DFT results

CaFe4Al8 (C2/m) was studied in PBEsol+DMFT, where its largest lasting moment of a d shell in the paramagnet equals 1.006 μB and its largest instantaneous moment of a d shell equals 1.921 μB. tetragonal Al₅NiFe₄ (P4/mmm) was studied in PBEsol+DMFT, where its largest lasting moment of a d shell in the paramagnet equals 0.637 μB, its largest instantaneous moment of a d shell equals 1.748 μB and its mass enhancement of the quasiparticles equals 1.674. Within PBEsol+DMFT, rhombohedral Ga₃Rh₄Cr (R-3m) is found to have a largest lasting moment of a d shell in the paramagnet of 3.691 μB and a largest instantaneous moment of a d shell of 3.882 μB. Within PBEsol+DMFT, rhombohedral CrTa₁₂ (R-3m) is found to have a largest lasting moment of a d shell in the paramagnet of 0.230 μB, a largest instantaneous moment of a d shell of 1.935 μB and a mass enhancement of the quasiparticles of 1.033.